First-principles data

The recoil ejection of O from the surface of rearranged form of fluorinated wurtzite ZnO(10-10), with F (kick 50° from the outward normal at a random open azimuth to the O atom with 3 O-Zn bonds to the surface, 1.73 Å below the highest atom, 1.34 nm² cell at 0 K) was studied in r²SCAN molecular dynamics (remark: not checked against measurements), where its estimated asymptotic outward kinetic energy of O for an initial recoil energy of 9.03 eV equals 0.71 eV and its estimated asymptotic outward kinetic energy of O for an initial recoil energy of 15.05 eV equals 3.76 eV. Within r2SCAN, an O atom (bonded to 2 In and 1 Ga; 2.85 Å from the defect) at an O vacancy holding two H (charge 0; as two H on metals; the missing O was bonded to 3 In and 1 Zn; nearest metals In at 2.2 Å, Zn at 2.2 Å, In at 2.3 Å, In at 2.5 Å and Ga at 3.2 Å) in amorphous In-Ga-Zn oxide (In:Ga:Zn = 4:1:1) (remark: not checked against measurements; a learned potential made the glass; with the core hole its sign may differ) is found to have an initial-state O 1s binding energy relative to the average for oxygen in the defect-free film of 0.07 eV and an initial-state O 1s core-level binding energy shift relative to the same atom in the defect-free structure of -0.01 eV.